First-principles data

K6ZnTe4 (P6_3mc), +2% biaxial strain in the (0001) plane, other dimensions held by DFT-PBE -> hole effective mass m_h* harmonically averaged over directions 0.763 m₀, strain energy per atom 3.572 meV/atom, avg. in-plane stress (+ = tension) 0.711 GPa
L10 TiGa (P4/mmm) by PW91 -> D(E) averaged from about 0.2 eV below to about 0.2 eV above E_F 0.730 states/eV per atom, mean Fermi speed 4.148 10⁵ m/s
TaNbV2O10 (Amm2), +3% biaxial strain in the (001) plane by DFT-HSE06 -> calculated electronic band gap 2.93 eV
MnPtTe2 (Imm2) by DFT-PBEsol -> D(E) averaged from about 0.2 eV below to about 0.2 eV above E_F 0.596 states/eV per atom, near-E_F spin polarization -7.52 %, maximum local spin moment 3.412 Bohr magnetons
Cu2CdZnO4 (P4/mmm) by AM05 -> V/N 10.4 Å3/atom
WMoCu5Ir (Amm2) by BLYP -> D(E) averaged from about 0.2 eV below to about 0.2 eV above E_F 0.640 states/eV per atom
ReMoO6 (P4/mmm), -1% uniaxial strain along [100] by DFT-PBEsol -> V/N 13.2 Å3/atom
Ti2RhCu (P4/mmm) by vdW-DF-C09 -> D(E) averaged from about 0.2 eV below to about 0.2 eV above E_F 1.150 states/eV per atom, mean Fermi speed 2.081 10⁵ m/s
GaIn2BN4 (P3m1) by DFT-PBEsol -> V/N 12.0 Å3/atom
CuPt-ordered In2PAs (R3m) by DFT-PBEsol (remark: without LO-TO splitting) -> highest optical phonon frequency at Γ 300 cm-1
antifluorite dimagnesium plumbide, +3% uniaxial strain along [001] by PET-OMat-S (machine-learned potential) -> strain energy per atom 3.517 meV/atom, uniaxial stress (tension positive) 1.304 GPa
CaCdF4 (R-3m), +1.5% biaxial strain in the (10-10) plane by DFT (LDA) (remark: doubtful) -> hole effective mass m_h* harmonically averaged over directions 3.727 m₀
PbCdI4 (P3m1), +3.6% biaxial strain in the (0001) plane, other dimensions held by PBE+D3(BJ) -> wavenumber of the lowest-lying optical phonon at the Brillouin zone centre (negative if imaginary) 12.99 cm-1
h-tungstia (P6/mmm) by DFT (LDA) -> Voigt–Reuss–Hill shear modulus 118.4 GPa, E_VRH 294.9 GPa, single-crystal elastic constant C11 400.7 GPa, single-crystal elastic constant C12 95.62 GPa, single-crystal elastic constant C13 33.85 GPa
BaMg2Bi2 (P-3m1), +2.4% uniaxial strain along [0001] by PET-OMat-S (machine-learned potential) -> strain energy per atom 2.752 meV/atom, uniaxial stress (tension positive) 1.059 GPa
Sn6PbSi3 (Cm) by PBE+D3 (remark: doubtful: it includes the strain energy of another functional's geometry) -> formation energy per atom 0.15 eV atom⁻¹
wurtzite Si0.5Ge0.5, +1% biaxial strain in the (0001) plane by Tersoff (force field) -> V/N 21.6 Å3/atom
SrAl2TiO6 (R32), at 5 GPa by PW91 -> hole effective mass m_h* harmonically averaged over directions 1.345 m₀
ordered Sc0.5Al0.5N (P4/mmm) by DFT-PBE -> CBM effective mass 0.24 m₀
ordered Ge1.5Si1.5N4 (P31c), +2% biaxial strain in the (0001) plane by DFT-r2SCAN -> hole effective mass m_h* harmonically averaged over directions 1.303 m₀, avg. in-plane stress (+ = tension) 8.585 GPa
BiIn3O6 (R3), +2% biaxial strain in the (0001) plane by rSCAN -> calculated electronic band gap 2.06 eV
NbW (R-3m) by DFT-PBE -> D(E) averaged from about 0.2 eV below to about 0.2 eV above E_F 1.125 states/eV per atom
GaIn3Sb4 (Amm2), +3.6% uniaxial strain along [010] by DFT-r2SCAN -> strain energy per atom 8.459 meV/atom, uniaxial stress (tension positive) 2.200 GPa
ordered Sc0.6Al0.4N (I4/mmm) by vdW-DF2 -> V/N 11.1 Å3/atom